We ran r2SCAN on Mn2Rh3Ge in Cmmm (remark: without LO-TO splitting) and found that its highest-frequency Γ mode without LO–TO splitting is 273 1/cm.
When PtAu3 in R-3m, no. 166 is calculated with EAM (force field), the atomic volume is 18 Å³/atom.
When a N dopant on an O site (N_O) (1-fold site) in Sn3PO4F3 in P1, no. 1 (sublattice concentration 1/12) is calculated with r2SCAN, the M_tot per cell is 1 μ_B and the largest single-site spin moment (m_max) is 0.170 μ_B.
We ran LDA on a P dopant on a N site (P_N) (site 1 of 2) in In5N3As2 in R-3m, no. 166 (x_P = 11.1%) (remark: doubtful: the cells may differ in a second way, such as a distortion that only some of them made, so their differences needn't come from the stated change) and found that its D(E) averaged from about 0.4 eV below to about 0.4 eV above EF is 0.268 states/eV per atom.
When NbCuSe2(11-20) in P6_3mc, no. 186 (slab thickness = 7.0 Å) is calculated with HSE06 (remark: doubtful: it includes the strain energy of another functional's geometry), the surface energy is 1.0 J m-2.
We ran rMS-RPBEl on SrRu2Ge2(010) in Fddd, no. 70 (slab thickness = 7.8 Å) (remark: doubtful: it includes the strain energy of another functional's geometry) and found that its surface energy is 1.6 J m-2.
When Zr3RuFe2 in P4/mmm, no. 123 is calculated with r2SCAN (remark: doubtful), the ΔHf is -0.3 eV per atom.
When SrCu4Sn2(101) in I4/mcm, no. 140 (slab thickness = 5.6 Å) is calculated with rev-vdW-DF2 (remark: doubtful: it includes the strain energy of another functional's geometry), the surface energy is 0.9 J m-2.
We ran r2SCAN+SOC on a neutral La vacancy defect (v_La) (16-fold site) in La5Ru3Ga2 in I2_13, no. 199 (relative to the pure elements, supercell of 40 atoms) (remark: doubtful: it includes the strain energy of another functional's geometry) and found that its defect formation enthalpy ΔHf is 2.8 eV.
When H4Mn2P2SO9 in P1, no. 1 (pair in the close arrangement) is calculated with r2SCAN (remark: not the ground state), the calculated max. energy gap near EF is 0.631 eV and the calculated E_gap (HOMO-LUMO) is 0.631 eV.
When Co2CuNiP2 in P-4m2, no. 115 is calculated with HSE06 (remark: doubtful: it includes the strain energy of another functional's geometry), the ΔH_mix relative to CoNiP (P4/nmm) and CoCuP (P4/nmm) is 16.39 meV per atom.
When a Cd dopant on a Si site (Cd_Si) in Nb3Si2 in P4/mbm, no. 127 (sublattice concentration 1/12) is calculated with HSE06, the ΔE_sub is 2.8 eV.
When a Se dopant on a Ta site (Se_Ta) in double perovskite strontium aluminum tantalate (sublattice concentration 1/4) is calculated with HSE06, the calculated max. energy gap near EF is 2.342 eV, the calculated E_gap (HOMO-LUMO) is 1.117 eV, the M_tot per cell is 1 μ_B and the largest single-site spin moment (m_max) is 0.175 μ_B.
We ran r2SCAN on ordered In0.6Al0.4As0.2Sb0.8(100) in C2, no. 5 (slab thickness = 5.0 Å) and found that its calculated min. direct gap is 1.145 eV.
We ran PBEsol on FeNi2B2 in C2/m and found that its D(E) averaged from about 0.4 eV below to about 0.4 eV above EF is 0.597 states/eV per atom, its spin polarization around the Fermi energy is -28.94 %, its largest single-site spin moment (m_max) is 1.702 μ_B and its ΔH_mix relative to Fe3B2 (Immm) and Ni3B2 (Immm) is 101.0 meV per atom.
When a Sn dopant on a Ga site (Sn_Ga) in RuPdGaAl in F-43m, no. 216 (sublattice concentration 1/8) is calculated with OFR2 (remark: doubtful: it includes the strain energy of another functional's geometry), the ΔE_sub is 1.3 eV.
When YAlSi in I41md is calculated with r2SCAN, the ΔHf is -0.7 eV per atom.
When copper bismuthate in I4/mmm, no. 139 is calculated with r2SCAN+SOC, the calculated VBM–CBM gap is 0.0 eV. In experiments on Bi2CuO4 (phase not stated), the band gap is 1.5 eV (photocathode material).
We ran mBEEF on Ca3Mg2In3(100) in Immm, no. 71 (slab thickness = 11.7 Å) (remark: doubtful: it includes the strain energy of another functional's geometry) and found that its surface energy is 0.9 J m-2.
We ran r2SCAN on LaNb2Ni9 in C2/m, no. 12 and found that its length of lattice vector a is 8.358 angstrom, its b-axis length is 4.825 angstrom and its lattice parameter c is 8.333 angstrom.
When a neutral Br vacancy in Li2ClBr in P-4m2 (32-atom cell) is calculated with MGGAC, the M_tot per cell is 1.004 μ_B and the largest single-site spin moment (m_max) is 0.006 μ_B.
When Sc4Pt2AuAg in R-3m, no. 166 is calculated with HISS, the D(E) averaged from about 0.2 eV below to about 0.2 eV above EF is 0.440 states/eV per atom.
We ran HSE06 on LiBrF4 in I-4, no. 82 and found that its calculated max. energy gap near EF is 5.190 eV and its calculated E_gap (HOMO-LUMO) is 5.190 eV.
When a Cl dopant on a F site (Cl_F) (site 1 of 3) in NiBF5 in C2/c, no. 15 (sublattice concentration 1/20) is calculated with r2SCAN+rVV10 (remark: not the ground state; doubtful: the cell isn't fully relaxed), the calculated max. energy gap near EF is 2.336 eV and the calculated E_gap (HOMO-LUMO) is 2.336 eV.